Q: What does DFT-PBEsol give for cubic perovskite SrNbO3 (space group Pm-3m) (-1.5% biaxial strain in the (110) plane)?
A: The theoretical density is 5.943 g/cm³, the mean nearest-neighbor separation is 2.155 angstrom, the smallest first-neighbour distance of oxygen is 1.979 angstrom, the longest center-to-vertex distance in the O coordination polyhedron is 2.009 angstrom and the strain perpendicular to the (110) plane is 1.387 %.

Task: estimate the rev-vdW-DF2 result for BP (space group No. 187) (-1% biaxial strain parallel to (0001)).
Answer: length of lattice vector a 3.178 angstrom, length of lattice vector c 7.147 angstrom, theoretical density 2.220 g/cm³, mean nearest-neighbor separation 1.835 angstrom, smallest first-neighbour distance of boron 1.835 angstrom and longest center-to-vertex distance in the B coordination polyhedron 1.835 angstrom
In the lab, unstrained BP (sphalerite, F-43m) shows a density of 2.97 g/cm³ (theoretical (X-ray) density).

Q: What does PET-MAD-S 1.6 (machine-learned potential) give for CdZn4S3Se2 (space group No. 160) (remark: without LO-TO splitting)?
A: The highest phonon wavenumber at q = 0 (without LO–TO splitting) is 335 1/cm.

Task: estimate the DFT-r2SCAN result for MoC (space group No. 63).
Answer: atomic volume 11.3 Å³ per atom